DFT results

According to DFT (r2SCAN), an O atom (bonded to 1 In, 1 Ga and 2 Zn; 3.62 Å from the defect) at interstitial H (charge +1; as a hydroxyl; nearest metals Zn at 2.4 Å, Zn at 2.5 Å, Ga at 2.6 Å, In at 2.8 Å and Zn at 2.8 Å) in a-InGaZnO4 (cooling rate 270 K/ps) (remark: such values missed their lab check; a learned potential made the glass; includes a lasting rearrangement of the glass) has a quadrupole coupling C_Q of ¹⁷O of -1.46 MHz and a field-gradient asymmetry η of 0.48.